With DFT-r2SCAN, we obtain for Pd8Zn2As [Immm] a resistivity × MFP, worst axis of 19.2 ×10⁻¹⁶ Ω m².

With DFT-r2SCAN, we obtain for Ba<sub>5</sub>P [P4/mmm, no. 123] a 5d-projected local density of states at the Fermi level per eV per barium atom of 0.47 and a 3p-projected local density of states at the Fermi level per eV per phosphorus atom of 0.042.

Calculations on W2O5 [Cmmm] with r2SCAN+U yield a mean atomic volume of 13 A^3/atom.

With r2SCAN+rVV10, we obtain for Ba2CaAl2As4 [C2/m] a hole effective mass at 5 degrees from the crystallographic c direction of 0.36 m_e, a hole mass along the b-axis of 1.3 m_e and a m* of holes at 5° from the normal to (100) of 2.2 m_e.

Calculations on MoFeP [Pnma, no. 62] with DFT-r2SCAN yield a d ln M/d ln V of 2.99 and an incompressibility K of 283 GPa.

Calculations on CsDy<sub>2</sub>CuS<sub>4</sub> [Cmcm, no. 63] with DFT-HSE06 (remark: 4f levels left out) yield a calculated direct band gap of 2.03 eV.

Calculations on V<sub>4</sub>Ru<sub>5</sub>Ga [P4/mmm, no. 123] with DFT-r2SCAN yield a real part of the dielectric function at 633 nm of 15 and an absorptive part ε<sub>2</sub> of the complex permittivity for 633 nm light of 37.

With DFT-r2SCAN, we obtain for NaZn<sub>4</sub>As<sub>3</sub> [R-3m, no. 166] an electron effective mass of 0.26 m_e.